Simulation summary

According to HSE06, a Ba atom occupying a Hf lattice site paired with a Ca atom occupying a Hf lattice site (Ba(Hf)–Ca(Hf)) in monoclinic hafnia in P21/c (remark: the host may rearrange around Ba_Hf–Ca_Hf(0); the host may rearrange around Ba_Hf(0); the host may rearrange around Ca_Hf(0)) has an E_b for (Ba(Hf)–Ca(Hf))[0] from Ba(Hf)[0] + Ca(Hf)[0] (isolated defects minus complex) of 1.70 eV.